Simulation summary

Within r²SCAN, VNiRhIr (Pmmm) is found to have a mean combined spin moment of each V atom and the polarization it induces of 0.62 Bohr magnetons.
Within r2SCAN+U+rVV10, Tl2AgMnCl5 (Cmc21) is found to have a mean combined spin moment of each Mn atom and the polarization it induces of 5 Bohr magnetons.
Within r²SCAN, VCo4Al5 (P4/mmm) (remark: With all its spins parallel, the crystal lies 24 meV per spin above this order in r2SCAN, which is far less than in the model. So its spins don't follow the model, and none of these values can be relied on) is found to have a mean combined spin moment of each V atom and the polarization it induces of 1.6 Bohr magnetons.
SrCaFeNbO6 (F-43m) was studied in r²SCAN, where its mean combined spin moment of each Fe atom and the polarization it induces equals 4.94 Bohr magnetons.
LiGaV4O8 (I-4) was studied in r²SCAN, where its mean combined spin moment of each V atom and the polarization it induces equals 1.85 Bohr magnetons.
Gd2NF3 (Ibam) was studied in r²SCAN, where its mean combined spin moment of each Gd atom and the polarization it induces equals 7 Bohr magnetons.
Within r2SCAN+U+rVV10, CuBr2·4H2O (P21/c) is found to have a mean combined spin moment of each Cu atom and the polarization it induces of 1 Bohr magnetons.
Within r²SCAN, FeCrO4F (C2/c) is found to have a mean combined spin moment of each Fe atom and the polarization it induces of 4.87 Bohr magnetons.
Within r²SCAN, AgZn2WO6 (P21/c) is found to have a mean combined spin moment of each Ag atom and the polarization it induces of 0.90 Bohr magnetons.
HgRhF6 (R-3) was studied in r²SCAN, where its mean combined spin moment of each Rh atom and the polarization it induces equals 1 Bohr magnetons.
Within r²SCAN, Sr2FeRhO6 (R-3) is found to have a mean combined spin moment of each Fe atom and the polarization it induces of 6.95 Bohr magnetons.
Within r²SCAN, Ba2FeRuO6 (Fm-3m) is found to have a mean combined spin moment of each Fe atom and the polarization it induces of 4.66 Bohr magnetons and a mean combined spin moment of each Ru atom and the polarization it induces of 2.82 Bohr magnetons.
AcV3(BO3)4 (R3) was studied in r2SCAN+U, where its mean combined spin moment of each V atom and the polarization it induces equals 2 Bohr magnetons.
Within r2SCAN+U, Na3Fe(CO3)(PO4) (sodium iron carbonophosphate) (P21/m) is found to have a mean combined spin moment of each Fe atom and the polarization it induces of 4 Bohr magnetons.
NaBa3MoO6 (C2/c) was studied in r2SCAN+U, where its mean combined spin moment of each Mo atom and the polarization it induces equals 1 Bohr magnetons.
LaFe2Al10 (Cmcm) was studied in r²SCAN, where its mean combined spin moment of each Fe atom and the polarization it induces equals 0.75 Bohr magnetons.